Calculated properties

| Compound | Space group | Case | Method | Remark | Result |
|---|---|---|---|---|---|
| amorphous In-Ga-O with In:Ga = 2:1 | - | O atom (bonded to 3 In and 1 Ga at 1.86 to 2.41 Å), defect-free, quenched sample 4 | r²SCAN with semicore states | such values missed their lab check; a learned potential made the glass | quadrupole coupling C_Q of ¹⁷O 3.01 MHz |
| aqueous cleavage of the Si-N bond of Si(SiH3)3-NHSiH3 (a cluster model of silicon-rich nitride) by HF with H3O⁺ | - | 3 further explicit waters, etchant at 1 mol/L, its parts already together, associative path | ωB97M-V/SMD//B3LYP-D4 | this method missed its lab check; the change with temperature is unreliable; ωB97M-V's Si-N barriers are far below those from measured etch rates | Gibbs energy barrier at 80 °C (largest rise from the reactants or any minimum reached first) 22.4 kJ/mol; log10 of the Eyring rate per bond in s⁻¹ (80 °C, 1 mol/L of preassociated etchant) 9.5 |
| amorphous In-Zn-O with In:Zn = 2:1 | - | In atom (bonded to 4 O; 2.49 Å from the defect) at an O vacancy holding one H (charge +1; as H on metal; the missing O was bonded to 3 In and 1 Zn; nearest metals In at 2.1 Å, Zn at 2.4 Å, In at 2.6 Å, In at 2.7 Å and In at 3.0 Å) | r2SCAN | not checked against measurements; a learned potential made the glass; includes a lasting rearrangement of the glass; without the cell's charged background, about 0.2 eV higher per unit of positive charge; with the core hole its sign may differ | initial-state In 1s binding-energy shift (relative to its element's mean in the defect-free film) 0.30 eV; initial-state In 1s binding-energy shift (relative to the same atom without the defect) -0.05 eV |
| galena (lead sulfide) | Fm-3m, cubic | point defect I_S | HSE06 + a hydrogenic model with r²SCAN's band mass | spin-orbit coupling matters here, and is left out; this method missed its lab check | transition level above valence band (+1/0) 0.80 eV; transition level below conduction band (+1/0) 0.00 eV |
| reaction AlH3(N(CH3)3)* → AlH2(N(CH3)3)* + H* on Al-terminated γ-TiAl(110) precovered with 3.7 N(CH3)2 per nm² | - | 1.37 nm² cell | harmonic transition-state theory on rev-vdW-DF2 | this method missed its lab check on clean surfaces' barriers; the layer rearranges into a higher form than its reference, and a lower one may exist; an adsorbed state may be short-lived; may be too fast, as any rise to the separated fragments isn't counted | log10 of the forward rate constant in s⁻¹ (200 °C) 12.9; log10 of the forward rate constant in s⁻¹ (300 °C) 12.9; log10 of the forward rate constant in s⁻¹ (400 °C) 13.0 |
| diamond (carbon) | - | point defect Mo_C, charge +2, Mo relaxed off the site | r²SCAN + T-matrix | not checked against measurements | lowest resonant phonon-scattering frequency (sharp or broad, from the scattering phase shifts) 7.6 THz |
| clean Ni(111) | - | ordered monolayer of the alcohol C4H10O (R-OH → RO* + ½ H2, R = butyl), 3.85 molecules per nm², 1 per cell | rev-vdW-DF2 | not checked against measurements; uncertain by about 0.2 μB | change in the ferromagnetic slab's spin moment on coating 0.2 μB per molecule |
| CH3OH adsorbed on the Rh(211) surface with 1.7 preadsorbed Cp ligands per nm² | - | 1.78 nm² cell | RPBE//rev-vdW-DF2 | the same calculation in rev-vdW-DF2 missed its lab check on clean surfaces; the search may have missed a lower arrangement of the layer | adsorption energy (negative if bound) 0.05 eV |
| clean (0001) surface of β-Si3N4 | - | C atom (in CHO; bonded to H and O, and to N of the surface) of reacted HCOOH (split into OH (on Si) and CHO (on N and Si)), coverage 0.67 per nm² | HSE06 ΔSCF on r²SCAN+rVV10 geometries | not checked against measurements; the surface is metastable, as it has a lower form; other products may be lower; less sure, as electrons probably drifted into a level that the hole pulls down | core-level C 1s binding-energy shift (relative to C bonded to H and 2 O in gaseous HCOOH) -1.73 eV |
| clean Ir(111) | - | ordered monolayer of the phosphonic acid C6H7O3P (R-PO(OH)2 → RPO3* + H2, R = phenyl), 3.93 molecules per nm², 2 per cell | rev-vdW-DF2 | this kind of calculation missed its lab check | monolayer thickness (from the uncoated surface's top atom to the molecules', not counting H) 7.1 Å |
| (Mg, Mo) co-doped layered hexagonal GaN with 12.5% Mg and 4.17% Mo on the cation sites, layers held flat | - | stress-free, one quasi-random Ga40Mg6Mo2N48 cell | r²SCAN+rVV10 | - | mean Bader charge of Ga 1.69 e; mean Bader charge of Mg 1.71 e; mean Bader charge of Mo 2.27 e; mean Bader charge of N -1.72 e |
| SiH2I2 adsorbed on hydroxylated wurtzite ZnO(0001) with 5.6 bridging OH per nm² | - | coverage 0.92 per nm², intact | r²SCAN+rVV10 | not checked against measurements; the slab has an unscreened polarization field; at best metastable, as a reacted form is lower in r2SCAN+rVV10; a bond of the surface opens | adsorption energy (negative if bound) -1.76 eV |